Calculated properties

Calculations on Hf3Rh2In3 (No. 157) with r2SCAN-L yield a DOS within ~0.4 eV of EF of 0.449 states/eV per atom.
Calculations on the (11-20) surface of Pb3Sn2STe4 (R3m) (8.9 Å film) with DFT (PBEsol) yield a valence band maximum below the vacuum level of 4.64 eV.
Calculations on calcium at the strontium position (CaSr) in SrPdIn4 (No. 11) (1 in 4) with HISS (remark: doubtful) yield a DOS within ~0.4 eV of EF of 0.324 states/eV per atom.
Calculations on FePt4Ni3 (No. 139) with DFT (PBEsol) yield a magnetic moment of 0.83 Bohr magnetons per atom.
With DFT (r2SCAN), we obtain for Fe substituting for Pt (site 1 of 2) in CoPt3Ni4 (P4/mmm) (8.33% Fe) a DOS within ~0.4 eV of EF of 0.977 states/eV per atom, a spin polarization near EF of -60.79 %, a net spin magnetic moment per cell of 26.92 Bohr magnetons and a maximum atom-resolved spin moment of 3.295 Bohr magnetons.
With DFT (r2SCAN), we obtain for Sr3CaS4(110) surface (No. 123) (14.7 Å film) an electron affinity (EA) of 1.87 eV.
Calculations on MgLa2Y(100) surface (No. 119) (9.9 Å film) with vdW-DF-cx (remark: doubtful: it includes the strain energy of another functional's geometry) yield a surface energy of 1.08 J m-2.
With HISS, we obtain for the (110) surface of half-Heusler HfPtPb (F-43m) (4.5 Å film) (remark: doubtful: it includes the strain energy of another functional's geometry) a surface energy of 1.55 J m-2.
With DFT (LDA), we obtain for the (11-20) surface of MgCd4Se2Te3 (R3m) (8.9 Å film) a surface energy of 0.41 J m-2.
Calculations on the (110) surface of Pt3Ni7 (Pmm2) (6.3 Å film) with hybrid DFT (HSE06) (remark: doubtful: the cells may be in different spin or electronic states, so their differences needn't come from the stated change) yield a DOS within ~0.2 eV of EF of 0.303 states/eV per atom, a spin polarization near EF of -20.38 % and a maximum atom-resolved spin moment of 1.429 Bohr magnetons.
Calculations on SrScPd2Al(100) surface (No. 119) (8.5 Å film) with vdW-DF (remark: doubtful: it includes the strain energy of another functional's geometry) yield a surface energy of 1.08 J m-2.
With DFT (r2SCAN), we obtain for HfZr2CN2(110) surface (No. 139) (4.6 Å film) a DOS within ~0.2 eV of EF of 0.442 states/eV per atom.
Calculations on Sn2HgS3(100) surface (No. 139) (8.1 Å film) with DFT (LDA) yield a calculated smallest direct gap of 1.224 eV.
Calculations on CsVSSe2 (No. 2) with r2SCAN+rVV10 (remark: doubtful: it includes the strain energy of another functional's geometry) yield an E_f of -1.14 eV atom⁻¹.
With DFT (r2SCAN), we obtain for magnesium at the silver position (MgAg) (next to 9 Ag and 3 Cu) in Ag3Cu7 (No. 166) (11.1% Mg) a DOS within ~0.4 eV of EF of 0.283 states/eV per atom.
With optPBE-vdW, we obtain for the (10-10) surface of Pb6STe5 (P-3m1) (11.7 Å film) an electron affinity (EA) of 4.35 eV.